Calculations on interstitial hydrogen neighboring an oxygen vacancy defect in sinoite (disilicon dinitride oxide) (charge state -2, total spin 1/2, approximate point group C1) with DD-PBE0 on HSE06 geometries yield a spin population summed over all H atoms of 0.04 electrons, a spin population summed over all N atoms of 0.25 electrons, a spin population summed over all O atoms of 0.07 electrons and a spin population summed over all Si atoms of 0.64 electrons.

Calculations on the model's only W atom bonded to ten W, one O and one Si in the electrode in a stack of metal-insulator-metal stack (amorphous SiO2, W(110) electrodes, O excess of 1.8 atoms/nm²) with PBEsol on r2SCAN geometries (remark: atoms' shifts narrowly missed their lab check; one small model of the interface; the stack has a lower, rebuilt form) yield a frozen-orbital (initial-state) W 4f binding-energy shift w.r.t. the average in the interior of the electrode of 0.10 eV.

Calculations on the gas-phase dissociative ionization e⁻ + ZnMe(nBu) → ZnMe⁺ + nBu + 2 e⁻ with r2SCAN-D4//ωB97X-D3(BJ) (remark: not checked against measurements) yield a 0 K thermochemical threshold energy of 10.14 eV.

With scalar-relativistic PBE0, we obtain for an isolated pair of neutral P and La atoms (lowest electronic state found, relative to the separate atoms) (remark: not checked against measurements) an E_int at R = 1.2 Å of 70.70 eV, an E_int at R = 1.3 Å of 46.54 eV, an E_int at R = 1.4 Å of 29.78 eV, an E_int at R = 1.5 Å of 18.30 eV, an E_int at R = 1.6 Å of 10.53 eV and an E_int at R = 1.8 Å of 1.658 eV.

Calculations on Sc in place of one Ir atom 4.4 Å below the Ir(111) surface with rev-vdW-DF2 (remark: this method missed its lab check on pure metals) yield a substitutional formation energy E_form (Sc supplied by solid scandium, Ir removed to solid iridium) of -2.12 eV.

Calculations on the dissociative (e,2e) reaction of gas-phase TaCl4(OSiH3) leading to neutral TaCl3(OSiH3) and the Cl⁺ ion with B2GP-PLYP-D3(BJ)//ωB97X-D3(BJ) (remark: not checked against measurements) yield a 0 K thermochemical threshold energy of 16.85 eV.

Calculations on an isolated neutral H–Kr atom pair (lowest-energy spin-unrestricted solution found) with scalar-relativistic r2SCAN yield a ⟨S²⟩(R = 1.2 Å) of 0.75, a ⟨S²⟩(R = 1.3 Å) of 0.75, a ⟨S²⟩(R = 1.4 Å) of 0.75, a ⟨S²⟩(R = 1.5 Å) of 0.75, a ⟨S²⟩(R = 1.6 Å) of 0.75 and a ⟨S²⟩(R = 1.8 Å) of 0.75.

With LAK on r2SCAN geometries, we obtain for a Zn atom (bonded to 5 O; to 4 O without the defect; 3.45 Å from the defect) at an O vacancy holding one H (charge -1; as H on metal; the missing O was bonded to 3 In and 1 Zn; nearest metals In at 1.7 Å, In at 2.3 Å, In at 2.5 Å, In at 2.5 Å and Zn at 3.5 Å) in amorphous In-Zn oxide (In:Zn = 1:1) (remark: such values missed their lab check; a learned potential made the glass; it may ionize in a larger cell; metals trap two of the electrons, and in HSE06 such forms are almost never as stable as charge +1) a ⁶⁷Zn quadrupole coupling C_Q (eQV_zz/h) of -8.7 MHz.

With r2SCAN+rVV10, we obtain for the reaction Mo(cht)(CO)3 → C10H7MoO3* + H* (by C-H scission; Mo(cht)(CO)3 = tricarbonyl(cycloheptatriene)molybdenum) at a full inhibitor layer of 3-hexyne (bound by hexyne → C6H9* + ½ H2; 3.4 per nm²) on bare W(110) surface (1.48 nm² surface unit cell) (remark: not checked against measurements) a reaction energy from the separated reactants to the adsorbed products of 1.94 eV.

Calculations on yttrium-doped wurtzite GaN (4.17% of cation sites) (zero external stress, random alloy modelled by one Ga46Y2N48 SQS) with r2SCAN+rVV10 yield a volume per cation site of 23.09 Å3, a c/a axial ratio of 1.623 and an average internal structural parameter u of 0.3776.

With (RPA+rSE)@PBEsol//r2SCAN+rVV10, we obtain for the reaction HCl(g) → HCl(surface, split or whole) on initially clean bixbyite In2O3(111) after adsorption of 3.4 HCl/nm² (surface unit cell of 1.78 nm²) (remark: not checked against measurements) an average ΔE of reaction over the coverage range from zero to the present coverage of -1.84 eV.

Calculations on aqueous Si(OH)3-Cl (before any attack on the bond shown by the dash) with B3LYP-D4/C-PCM yield a Si-Cl bond distance (bond to the leaving group) of 2.074 Å.

With HSE06, we obtain for an N dangling bond (backed by three Ga) near the interface of Si3N4 on the polar faces of GaN (1.0 Å into the GaN from interface 2, the N face, (000-1), of GaN against Si3N4) (remark: one site in one model) a total spin moment in charge state 0 of 1 Bohr magnetons, a distance from the N atom to its nearest bonded neighbor, Ga, in the 0 charge state of 1.91 Å, an intrinsic atomic orbital charge, N atom, q = 0 of -0.60 e and a maximum Hirshfeld spin moment on a single atom (N), charge state 0 of 0.70 Bohr magnetons.

Calculations on an isolated neutral B–Y atom pair (lowest state found, referenced to the free atoms) with scalar-relativistic MP2 (remark: not checked against measurements) yield an E_int at R = 0.4 Å of 838.8 eV, an E_int at R = 0.45 Å of 608.1 eV, an E_int at R = 0.5 Å of 451.4 eV, an E_int at R = 0.6 Å of 264.8 eV, an E_int at R = 0.7 Å of 163.3 eV and an E_int at R = 0.8 Å of 101.3 eV.

With PBE0-D3(BJ), we obtain for the gas-phase reaction WI2 → WI + I an interatomic distance from tungsten to the iodine atom of the leaving ligand in the reactant of 2.596 Å, a total Wiberg-Mayer bond order to the dissociating ligand of 1.02, a relaxed bond stiffness (inverse compliance) of the bond being cleaved of 186 N/m, a Bader fragment charge of the leaving ligand before dissociation of -0.44 e and a vertical electronic dissociation energy (unrelaxed fragments) of 326 kJ mol⁻¹.

Calculations on Al(CH3)3 adsorbate on RuAl(100), Al-terminated with rev-vdW-DF2 yield a shortest adsorbate-surface Al-Al bond length of 2.60 Å, a d(Al_ads–Ru_surf), shortest of 2.65 Å, a d(C_ads–Al_surf), shortest of 2.27 Å and a max. Al-C bond length (adsorbate) of 2.13 Å.

With PBEsol + Boltzmann transport with a constant mean free path, we obtain for GaCa (space group Cmcm, No. 63) (crystal structure from r2SCAN, cell edges a, c, b in order of increasing length) (remark: the same calculation in r2SCAN missed its lab check; the lattice has imaginary phonons at 295 K in one or more functionals; so anisotropic that a polycrystal's value can lie far from the mean) an ordinary Hall coefficient R0 at 295 K in a weak field parallel to a (negative for electron-like carriers) of 8.99 ×10⁻¹⁰ m³/C, an ordinary Hall coefficient R0 at 295 K in a weak field parallel to b (negative for electron-like carriers) of -0.965 ×10⁻¹⁰ m³/C, a weak-field ordinary Hall constant at 295 K for a c-axis field (positive if hole-like) of -1.42 ×10⁻¹⁰ m³/C and a low-field ordinary Hall constant at 295 K, averaged over field directions (positive if hole-like) of 2.20 ×10⁻¹⁰ m³/C.

Calculations on an In atom (neighbours O at 2.11, 2.12, 2.17, 2.20 and 2.26 Å; nearest metal In at 3.10 Å; 5.67 Å from the defect) at an O vacancy (charge +1; the missing O was bonded to 3 In; nearest metals In at 1.9 Å, In at 2.2 Å, In at 2.9 Å, Zn at 3.1 Å and Zn at 3.2 Å) in a-InZnO (In:Zn = 1:5) with r2SCAN (remark: a learned potential made the glass; it may ionize in a larger cell; this form is never the stable one in HSE06) yield a s contribution to the local spin moment in the PAW sphere of 0.001 electrons, an on-site p spin magnetisation within the PAW radius of 0.000 electrons and an on-site d spin population (PAW sphere) of 0.000 electrons.

Calculations on an O atom (bonded to 2 In and 1 Ga; 2.50 Å from the defect) at an O vacancy (charge 0; the missing O was bonded to 1 In, 1 Ga and 2 Zn; nearest metals Ga at 1.7 Å, In at 1.9 Å, Zn at 2.0 Å, Zn at 2.6 Å and Ga at 2.8 Å) in amorphous In-Ga-Zn oxide (In:Ga:Zn = 2:1:3) with LAK on r2SCAN geometries (remark: such values missed their lab check; a learned potential made the glass; it may ionize in a larger cell) yield a ¹⁷O quadrupolar coupling constant C_Q of -5.38 MHz.

Calculations on the gas-phase ligand exchange Zn(CH3)2 + AlH3 → ZnH(CH3) + AlH2(CH3) with collision-limit rate theory on CCSD(T)//ωB97X-D3(BJ) (remark: not checked against measurements; no saddle was found, and the real rate may be far lower) yield a log10 of the upper-bound bimolecular rate constant in cm³/(molecule·s) at 100 °C (high-pressure limit) of -9.3, a log10 of the upper-bound bimolecular rate constant in cm³/(molecule·s) at 200 °C (high-pressure limit) of -9.3, a log10 of the upper-bound bimolecular rate constant in cm³/(molecule·s) at 300 °C (high-pressure limit) of -9.3 and a log10 of the upper-bound bimolecular rate constant in cm³/(molecule·s) at 400 °C (high-pressure limit) of -9.2.

Calculations on the Σ31 (651)[-111] symmetric tilt grain boundary in bcc Fe with r2SCAN (remark: r2SCAN probably overstates its magnetism; may depend on the cell's size) yield a shortest Fe–Fe interatomic distance of 2.29 Å.

With HSE06, we obtain for an O atom (bonded to 2 Si at 1.67 to 1.73 Å and 1 In at 2.26 Å; 5.1 Å from the defect's centre; 1.8 Å into the amorphous SiO2 from the interface) at an O vacancy (charge 0; 0.4 Å into the amorphous SiO2 from the interface) in a stack of bilayer model 2 of a-SiO2 on top of a-InGaZnO4 (remark: one small model of the interface; includes a wider rearrangement of the stack) a ground-state IAO charge of O of -0.88 e.

Calculations on an adlayer of tmeda on Si-terminated CoSi2(111) (1.49 nm² cell, tmeda: tetramethylethylenediamine) with RPBE//rev-vdW-DF2 (remark: not checked against measurements) yield a mean energy of adsorption per adsorbed species at 0.7 nm⁻² (more negative = stronger binding, zero = unbound) of -0.04 eV, a mean energy of adsorption per adsorbed species at 1.3 nm⁻² (more negative = stronger binding, zero = unbound) of 0.20 eV and a mean energy of adsorption per adsorbed species at 2.7 nm⁻² (more negative = stronger binding, zero = unbound) of 0.12 eV.

Calculations on CH3CC adsorbed on Mo(110) with optB88-vdW//rev-vdW-DF2 (remark: the same calculation in rev-vdW-DF2 missed its lab check) yield a reaction energy of formation from gaseous CH4 and gaseous H2 of 1.52 eV.

With HSE06-D3(BJ)//r2SCAN+rVV10, we obtain for the reaction Si-H* + MoCl5 → Si-MoCl4* + HCl on α-cristobalite SiO2(101) with 4.9 Si-H per nm² (1.63 nm² cell) (remark: r2SCAN+rVV10 missed its lab check on barriers) an activation barrier from the adsorbed state of 1.18 eV and an apparent barrier (transition state vs. separated reactants) of 0.54 eV.

With RPBE on rescaled r2SCAN geometries, we obtain for a substrate-free layer, 0.18 nm thick, parallel to the (010) plane of platinum silicide (space group Pnma, No. 62) (conduction along [001] at 300 K, thickness of 1 atomic plane) (remark: not checked against measurements; as cut, the layer is separate chains rather than a bonded sheet; partly reconstructed from the ideal cut) a Sharvin conductance per unit width with EF shifted by -0.2 eV of 1.41 G₀/nm, a Sharvin conductance per unit width with EF shifted by -0.1 eV of 0.838 G₀/nm, a Sharvin conductance per unit width with EF shifted by +0.1 eV of 0.367 G₀/nm and a Sharvin conductance per unit width with EF shifted by +0.2 eV of 0.579 G₀/nm.

With r2SCAN+rVV10, we obtain for the etch step *RuCl + *Cl → RuCl2(g) (the Ru is an adatom, and takes Cl from the terrace) on Ru(0001) bearing 4.0 terrace Cl per nm² (surface unit cell of 1.01 nm²) (remark: not checked against measurements; a higher saddle may lie on the way) a ΔE‡ of 0.51 eV.

With PBEsol, we obtain for PbTiO3 in its perovskite form ((001) film, -2% epitaxial strain, P4mm structure) (remark: not checked against measurements) an energy of the strained cell relative to the stress-free cell of 8.4 meV per formula unit and an avg. in-plane stress (tensile +, compressive −) of 1.8 GPa.

Calculations on off-center C_Ni in nickel monoaluminide (space group Pm-3m, No. 221) with PBEsol + defect scattering theory (remark: not checked against measurements) yield a dρ_0/dc (c → 0) of 12.8 μΩ cm per at.%.

Calculations on a silicon vacancy defect neighboring a chlorine-on-carbon substitution in 4H-silicon carbide (4H phase, S = 3/2 center at the Si h site and C k site, net charge +2 e, local symmetry close to Cs) with r2SCAN on HSE06 geometries (remark: a state with opposed spins is lower; the ground state is unsure) yield a spin population summed over all C atoms of 2.81 electrons, a spin population summed over all Cl atoms of 0.06 electrons and a spin population summed over all Si atoms of 0.13 electrons.

Calculations on polar orthorhombic (Pca21) HfO2 with Sc on 6.25% of the cation sites, compensating vacancies on 1.56% of the O sites and uncompensated vacancies on 1.56% of the O sites (stress-free, one quasi-random Hf30Sc2O62 cell) with r2SCAN+rVV10 yield a mean Born effective charge on Sc atoms of 3.97 e, a mean Born effective charge on Hf atoms of 5.13 e and a mean Born effective charge on O atoms of -2.61 e.

With HISS, we obtain for a Si vacancy near the interface of pseudomorphic Si0.75Ge0.25 on Si(001) (0.7 angstroms inside the Si0.75Ge0.25 from interface 1, at a site with 1 Ge and 3 Si bonds) (remark: one site in one model; the same calculation in HSE06 missed its lab check) an energy of the +1/0 transition level relative to the valence-band edge of Si0.75Ge0.25 of 0.13 eV, an energy of the 0/-1 transition level relative to the valence-band edge of Si0.75Ge0.25 of 0.63 eV and an energy of the -1/-2 transition level relative to the valence-band edge of Si0.75Ge0.25 of 1.01 eV.